First-principles data

Compound; System; Theory; Remark; Result
substitutional Mo on one Si site 2.5 Å below the Si-terminated (112) surface of tetragonal WSi2; -; RPBE on rescaled rev-vdW-DF2 geometries; the same calculation in rev-vdW-DF2 missed its lab check on pure metals; "substitution energy (Mo taken from solid Mo, Si returned to solid Si) 1.74 eV; segregation energy (from the like site 4.4 Å deep, negative if this site is favored) -0.26 eV"
stepped Ir(211) slab with one S-for-Ir substitution in its topmost atomic plane; S moves off-site on relaxation; RPBE on rescaled rev-vdW-DF2 geometries; the same calculation in rev-vdW-DF2 missed its lab check on pure metals; "substitution energy (S taken from gaseous H2S minus H2, Ir returned to solid Ir) -1.21 eV; segregation energy (from the like site 4.6 Å deep, negative if this site is favored) -4.14 eV"
one Nb atom filling a monovacancy 4.4 Å beneath the W(110) surface; -; BEEF-vdW on rescaled rev-vdW-DF2 geometries; the same calculation in rev-vdW-DF2 missed its lab check on pure metals; substitution energy (Nb taken from solid Nb, W returned to solid W) -0.37 eV
Pt in place of one Ti atom 1.8 Å below the Si-terminated C54-TiSi2(111) surface; axes a < b < c; RPBE on rescaled rev-vdW-DF2 geometries; "the same calculation in rev-vdW-DF2 missed its lab check on pure metals; the clean surface is partly reconstructed"; "substitution energy (Pt taken from solid Pt, Ti returned to solid Ti) 0.99 eV; segregation energy (from the like site 4.7 Å deep, negative if this site is favored) -0.34 eV"
one B atom filling a monovacancy 2.2 Å beneath the Rh(111) surface; B moves off-site on relaxation; r2SCAN+rVV10 on rescaled rev-vdW-DF2 geometries; "the same calculation in rev-vdW-DF2 missed its lab check on pure metals; the slab may have a lower magnetic state"; "substitution energy (B taken from gaseous BH3 minus 3/2 H2, Rh returned to solid Rh) -0.37 eV; segregation energy (from the like site 4.3 Å deep, negative if this site is favored) -0.63 eV"
substitutional S at the Ta site 1.2 Å below the Si-terminated TaSi2(10-12) surface; S moves off-site on relaxation; RPBE on rescaled rev-vdW-DF2 geometries; "the same calculation in rev-vdW-DF2 missed its lab check on pure metals; metastable, as the impurity lies lower away from the site"; "substitution energy (S taken from gaseous H2S minus H2, Ta returned to solid Ta) 1.81 eV; segregation energy (from the like site 4.2 Å deep, negative if this site is favored) -2.63 eV"
H in place of one Si atom 3.0 Å below the Co/Si-terminated CoSi(100) surface; H sits at the side of the vacancy, whose formation is included; RPBE on rescaled rev-vdW-DF2 geometries; "the same calculation in rev-vdW-DF2 missed its lab check on pure metals; the clean slab may be magnetic"; substitution energy (H taken from gaseous ½ H2, Si returned to solid Si) 2.10 eV
Al/Ni-terminated NiAl(110) with one Ni atom 2.1 Å below the surface replaced by Mg; -; BEEF-vdW on rescaled rev-vdW-DF2 geometries; the same calculation in rev-vdW-DF2 missed its lab check on pure metals; "substitution energy (Mg taken from solid Mg, Ni returned to ferromagnetic solid Ni) 1.79 eV; segregation energy (from the like site 4.2 Å deep, negative if this site is favored) -0.28 eV"
Al/Ir-terminated IrAl(110) with one Ir atom 0.3 Å below the surface replaced by Sb; Sb moves off-site on relaxation; rev-vdW-DF2; this method missed its lab check on pure metals; "substitution energy (Sb taken from gaseous SbH3 minus 3/2 H2, Ir returned to solid Ir) -0.72 eV; segregation energy (from the like site 4.4 Å deep, negative if this site is favored) -3.95 eV"
one C atom filling a monovacancy 2.2 Å beneath the Nb(110) surface; C moves off-site on relaxation; RPBE on rescaled rev-vdW-DF2 geometries; "the same calculation in rev-vdW-DF2 missed its lab check on pure metals; metastable, as a structure with a displaced host atom lies over 1 eV lower"; "substitution energy (C taken from gaseous CH4 minus 2 H2, Nb returned to solid Nb) 3.21 eV; segregation energy (from the like site 4.6 Å deep, negative if this site is favored) 0.00 eV"
Ge on Ta's site in amorphous Ta4N5; mean over sites; RPBE on r2SCAN geometries; "not checked against measurements; a learned potential made the glass"; substitution energy (against bulk Ge and bulk Ta) 2.53 eV
single W-for-Al substitution 4.2 Å under the mixed Al–Ru termination of RuAl(110); -; r2SCAN+rVV10 on rescaled rev-vdW-DF2 geometries; "the same calculation in rev-vdW-DF2 missed its lab check on pure metals; the slab may have a lower magnetic state"; substitution energy (W taken from solid W, Al returned to solid Al) 0.29 eV
Ni/Si-terminated NiSi(111) with one Si atom 0.3 Å below the surface replaced by F; unit cell with b < a < c, F leaves the site during geometry optimization; r2SCAN+rVV10 on rescaled rev-vdW-DF2 geometries; "the same calculation in rev-vdW-DF2 missed its lab check on pure metals; metastable, as the impurity lies lower away from the site"; "substitution energy (F taken from gaseous HF minus ½ H2, Si returned to solid Si) 0.85 eV; segregation energy (from the like site 4.9 Å deep, negative if this site is favored) -1.81 eV"
substitutional Mg at the Ta site 1.3 Å below the Al-terminated Al3Ta(110) surface; -; BEEF-vdW on rescaled rev-vdW-DF2 geometries; the same calculation in rev-vdW-DF2 missed its lab check on pure metals; "substitution energy (Mg taken from solid Mg, Ta returned to solid Ta) 1.26 eV; segregation energy (from the like site 4.0 Å deep, negative if this site is favored) -0.42 eV"
substitutional In at the Ti site 4.0 Å below the Al-terminated Al3Ti(110) surface; -; r2SCAN+rVV10 on rescaled rev-vdW-DF2 geometries; the same calculation in rev-vdW-DF2 missed its lab check on pure metals; substitution energy (In taken from gaseous InH3 minus 3/2 H2, Ti returned to solid Ti) 0.31 eV
one Mg atom filling a monovacancy 4.6 Å beneath the Ru(10-10) surface; -; BEEF-vdW on rescaled rev-vdW-DF2 geometries; the same calculation in rev-vdW-DF2 missed its lab check on pure metals; substitution energy (Mg taken from solid Mg, Ru returned to solid Ru) 0.57 eV